{"formula": "gaseous Rh(C5Me5)(CO)", "case": "name: carbonyl(pentamethylcyclopentadienyl)rhodium", "xc": "ωB97M-V//ωB97X-D3(BJ)", "remark": "a ground state's spin is unsure", "change in the cation's energy on relaxing from the neutral's geometry [eV]": -0.28, "change in the anion's energy on relaxing from the neutral's geometry [eV]": -0.33}
{"formula": "gaseous SiH3(iPr-amd)", "case": "name: (N,N'-diisopropylacetamidinato)silane", "xc": "ωB97M-V//ωB97X-D3(BJ)", "change in the cation's energy on relaxing from the neutral's geometry (the cation is rearranged) [eV]": -0.96}
{"formula": "gaseous CH2=C=O", "case": "name: ketene", "xc": "ωB97M-V//ωB97X-D3(BJ)", "change in the cation's energy on relaxing from the neutral's geometry [eV]": -0.18}
{"formula": "gaseous tfac", "case": "name: the neutral radical of the trifluoroacetylacetonato ligand", "xc": "ωB97M-V//ωB97X-D3(BJ)", "change in the cation's energy on relaxing from the neutral's geometry (the cation is rearranged) [eV]": -1.50, "change in the anion's energy on relaxing from the neutral's geometry [eV]": -0.30}
{"formula": "gaseous TiH2Cl2", "case": "name: dichlorodihydridotitanium", "xc": "ωB97M-V//ωB97X-D3(BJ)", "change in the cation's energy on relaxing from the neutral's geometry (the cation is rearranged) [eV]": -4.00, "change in the anion's energy on relaxing from the neutral's geometry [eV]": -0.37}
{"formula": "gaseous Ru(allyl)I(CO)", "case": "name: (allyl)(carbonyl)iodoruthenium", "xc": "ωB97M-V//ωB97X-D3(BJ)", "change in the cation's energy on relaxing from the neutral's geometry [eV]": -0.34, "change in the anion's energy on relaxing from the neutral's geometry [eV]": -1.00}
{"formula": "gaseous GeH2(iBu)", "case": "name: dihydrido(isobutyl)germanium", "xc": "ωB97M-V//ωB97X-D3(BJ)", "change in the cation's energy on relaxing from the neutral's geometry [eV]": -1.00, "change in the anion's energy on relaxing from the neutral's geometry [eV]": -0.64}
{"formula": "gaseous Ta(O)H2", "case": "name: dihydridooxotantalum", "xc": "ωB97M-V//ωB97X-D3(BJ)", "change in the cation's energy on relaxing from the neutral's geometry [eV]": -0.36}